Computed values

* HfTiS2Se2, free-standing 2D crystal, +1% uniaxial strain along a shortest lattice vector: GGA-PBE energy relative to the unstrained structure 0.870 meV per atom, uniaxial stress (tension positive) 0.727 N/m
* tetragonal Pb4SnSe5 (I4/mmm, #139), +2.4% biaxial strain in the (001) plane, other dimensions held: GFN1-xTB (tight binding) energy relative to the unstrained structure 25.60 meV per atom, average in-plane stress (σxx + σyy)/2 (tensile > 0) 6.348 GPa